Computed values

When one NH3 molecule in a-SiO₂ with OH:Si = 1:6 (Si₃₆O₇₅H₆ cell) (at the bottleneck of one simulation cell, within a ring of 9 Si and 9 O, centered 1.73 Å from the nearest atom of the unperturbed glass, shortest contact H···O 1.88 Å) is calculated with r²SCAN+rVV10 (remark: the glass is a bond-switching model), the length of the diffusive jump over the energy barrier is 3.4 Å, the greatest start-to-end displacement of an atom of the glass matrix in the activated hop is 0.4 Å, the saddle-point energy of that single hop relative to its higher-energy endpoint (lower-precision settings) is 0.34 eV and the hopping barrier for that one jump from its deeper minimum, using coarser settings is 0.47 eV.